Simulation summary

compound & space group & system & functional & remark & result \\
\hline
anatase TiO2 & I41/amd & F on O's site next to Y on Ti's site, charge +1, spin 1/2, about C2v symmetry, nucleus: F with 2 Ti at 2.16 to 2.18 Å and 1 Y at 2.22 Å, part of the defect, 4.55 Å from the atom with the most spin & HSE06 hybrid DFT & a lower, rearranged state exists & net spin on the atom (in its Voronoi cell) -0.001 electrons \\
SiF$_2$(CH$_3$)(N(CH$_3$)$_2$)(g) + HF(g) → SiF$_3$N(CH$_3$)$_2$(g) + CH$_4$(g) & - & - & CCSD(T)//ωB97X-D3(BJ) & the same calculation in ωB97M-V missed its lab check on activation energies & activation enthalpy at 298 K (from separated reactants, singlet path) 138.0 kJ/mol \\
surface-fluorinated monoclinic ZrO$_2$($\bar{1}$11) (F areal density 18.0 nm⁻²) & - & recoil ejection of ZrF from the surface, simulated at 0 K in a 1.33 nm² cell, one trajectory: ZrF (3 Zr-O and 4 Zr-F bonds to the surface, Zr 1.80 Å below the highest atom) kicked as a whole along the outward normal with 15.45 eV, the departing fragment being the kicked atoms plus any ligands held on them, less any that have broken away & r2SCAN molecular dynamics & - & force pulling the departing fragment back (at 10.01 fs) 3.82 eV/Å; force pulling the departing fragment back (at 21.14 fs) 4.71 eV/Å; force pulling the departing fragment back (at 33.34 fs) 5.21 eV/Å; force pulling the departing fragment back (at 46.36 fs) 5.46 eV/Å; force pulling the departing fragment back (at 60.92 fs) 2.20 eV/Å; force pulling the departing fragment back (at 78.3 fs) 1.25 eV/Å \\
AlN & - & defect pair of a scandium substitutional on aluminum and a vacancy on the nitrogen sublattice, charge +1, atom: N with 3 Al at 1.87 to 1.88 Å and 1 Sc at 2.02 Å, 2.0 Å from the defect & r2SCAN ΔSCF & such values missed their lab check & core-level N 1s binding-energy shift (relative to the perfect crystal) 0.13 eV; initial-state part of the N 1s shift (relative to the perfect crystal) 0.32 eV; final-state (screening) part of the N 1s shift (relative to the perfect crystal) -0.19 eV \\